Q: What does a collision-limit estimate on ωB97M-V//PBE0-D3(BJ) give for the gas-phase reaction Ti(vinyl)Cl3 → TiCl3 + vinyl (remark: not checked against measurements)?
A: The upper limit of log10 k∞ (k∞ in s⁻¹) at 200 °C is -7.1, the upper limit of log10 k∞ (k∞ in s⁻¹) at 300 °C is -2.7 and the upper limit of log10 k∞ (k∞ in s⁻¹) at 400 °C is 0.5.

Task: estimate the a collision-limit estimate on ωB97M-V//PBE0-D3(BJ) result for the gas-phase reaction SnMe3(CH2SiMe3) → SnMe3 + CH2SiMe3 (remark: not checked against measurements).
Answer: upper limit of log10 k∞ (k∞ in s⁻¹) at 200 °C -12.7, upper limit of log10 k∞ (k∞ in s⁻¹) at 300 °C -6.9 and upper limit of log10 k∞ (k∞ in s⁻¹) at 400 °C -2.9

Q: What does a collision-limit estimate on ωB97M(2)//PBE0-D3(BJ) give for the gas-phase reaction HfCl(OMe)3 → HfCl(OMe)2 + OMe (remark: not checked against measurements)?
A: The upper limit of log10 k∞ (k∞ in s⁻¹) at 200 °C is -35.4, the upper limit of log10 k∞ (k∞ in s⁻¹) at 300 °C is -25.8 and the upper limit of log10 k∞ (k∞ in s⁻¹) at 400 °C is -19.0.

Task: estimate the a collision-limit estimate on PBE0-D3(BJ) result for the gas-phase reaction Ir(dmae)3 → Ir(dmae)2 + dmae (dmae: 2-dimethylaminoethoxo) (remark: not checked against measurements; the functionals disagree widely).
Answer: upper limit of log10 k∞ (k∞ in s⁻¹) at 200 °C 1.8, upper limit of log10 k∞ (k∞ in s⁻¹) at 300 °C 5.5 and upper limit of log10 k∞ (k∞ in s⁻¹) at 400 °C 8.0

Q: What does a collision-limit estimate on CCSD(T)//PBE0-D3(BJ) give for the gas-phase reaction As(CF3)3 → As(CF3)2 + CF3 (remark: not checked against measurements)?
A: The upper limit of log10 k∞ (k∞ in s⁻¹) at 200 °C is -8.0, the upper limit of log10 k∞ (k∞ in s⁻¹) at 300 °C is -3.1 and the upper limit of log10 k∞ (k∞ in s⁻¹) at 400 °C is 0.3.

Q: What does a collision-limit estimate on r2SCAN-D4//PBE0-D3(BJ) give for the gas-phase reaction SnF3Cl → SnF2Cl + F (remark: not checked against measurements)?
A: The upper limit of log10 k∞ (k∞ in s⁻¹) at 200 °C is -30.9, the upper limit of log10 k∞ (k∞ in s⁻¹) at 300 °C is -22.5 and the upper limit of log10 k∞ (k∞ in s⁻¹) at 400 °C is -16.5.

Task: estimate the a collision-limit estimate on ωB97M-V//PBE0-D3(BJ) result for the gas-phase reaction Si(nPr)Cl3 → Si(nPr)Cl2 + Cl (remark: not checked against measurements).
Answer: upper limit of log10 k∞ (k∞ in s⁻¹) at 200 °C -35.2, upper limit of log10 k∞ (k∞ in s⁻¹) at 300 °C -26.0 and upper limit of log10 k∞ (k∞ in s⁻¹) at 400 °C -19.6

Q: What does a collision-limit estimate on ωB97M-V//PBE0-D3(BJ) give for the gas-phase reaction SiMe3(OtBu) → SiMe2(OtBu) + Me (remark: not checked against measurements)?
A: The upper limit of log10 k∞ (k∞ in s⁻¹) at 200 °C is -25.0, the upper limit of log10 k∞ (k∞ in s⁻¹) at 300 °C is -17.4 and the upper limit of log10 k∞ (k∞ in s⁻¹) at 400 °C is -12.1.

Task: estimate the a collision-limit estimate on PBE0-D3(BJ) result for the gas-phase reaction Nb(NtBu)(OH)3 → Nb(NtBu)(OH)2 + OH (remark: not checked against measurements).
Answer: upper limit of log10 k∞ (k∞ in s⁻¹) at 200 °C -33.9, upper limit of log10 k∞ (k∞ in s⁻¹) at 300 °C -24.7 and upper limit of log10 k∞ (k∞ in s⁻¹) at 400 °C -18.2

Task: estimate the a collision-limit estimate on ωB97M(2)//PBE0-D3(BJ) result for the gas-phase reaction SnH3(NiPr2) → SnH3 + NiPr2 (remark: not checked against measurements).
Answer: upper limit of log10 k∞ (k∞ in s⁻¹) at 200 °C -8.9, upper limit of log10 k∞ (k∞ in s⁻¹) at 300 °C -4.0 and upper limit of log10 k∞ (k∞ in s⁻¹) at 400 °C -0.7

Task: estimate the a collision-limit estimate on PBE0-D3(BJ) result for the gas-phase reaction SiCpF3 → SiF3 + Cp (remark: not checked against measurements).
Answer: upper limit of log10 k∞ (k∞ in s⁻¹) at 200 °C -16.7, upper limit of log10 k∞ (k∞ in s⁻¹) at 300 °C -10.3 and upper limit of log10 k∞ (k∞ in s⁻¹) at 400 °C -5.9

Q: What does a collision-limit estimate on PBE0-D3(BJ) give for the gas-phase reaction PH2Br → PH2 + Br (remark: not checked against measurements)?
A: The upper limit of log10 k∞ (k∞ in s⁻¹) at 200 °C is -13.5, the upper limit of log10 k∞ (k∞ in s⁻¹) at 300 °C is -8.3 and the upper limit of log10 k∞ (k∞ in s⁻¹) at 400 °C is -4.7.

Task: estimate the a collision-limit estimate on r2SCAN-D4//PBE0-D3(BJ) result for the gas-phase reaction AsH2(tBu) → AsH2 + tBu (remark: not checked against measurements).
Answer: upper limit of log10 k∞ (k∞ in s⁻¹) at 200 °C -3.8, upper limit of log10 k∞ (k∞ in s⁻¹) at 300 °C 0.2 and upper limit of log10 k∞ (k∞ in s⁻¹) at 400 °C 3.0

Task: estimate the a collision-limit estimate on r2SCAN-D4//PBE0-D3(BJ) result for the gas-phase reaction Zr(NMe2)3(NEtMe) → Zr(NMe2)3 + NEtMe (remark: not checked against measurements).
Answer: upper limit of log10 k∞ (k∞ in s⁻¹) at 200 °C -17.9, upper limit of log10 k∞ (k∞ in s⁻¹) at 300 °C -11.4 and upper limit of log10 k∞ (k∞ in s⁻¹) at 400 °C -6.8

Task: estimate the a collision-limit estimate on PBE0-D3(BJ) result for the gas-phase reaction ZnH(OSiMe3) → ZnH + OSiMe3 (remark: not checked against measurements).
Answer: upper limit of log10 k∞ (k∞ in s⁻¹) at 200 °C -29.4, upper limit of log10 k∞ (k∞ in s⁻¹) at 300 °C -21.2 and upper limit of log10 k∞ (k∞ in s⁻¹) at 400 °C -15.4

Task: estimate the a collision-limit estimate on ωB97M-V//PBE0-D3(BJ) result for the gas-phase reaction SnMe3Cl → SnMe2Cl + Me (remark: not checked against measurements).
Answer: upper limit of log10 k∞ (k∞ in s⁻¹) at 200 °C -13.4, upper limit of log10 k∞ (k∞ in s⁻¹) at 300 °C -7.8 and upper limit of log10 k∞ (k∞ in s⁻¹) at 400 °C -3.9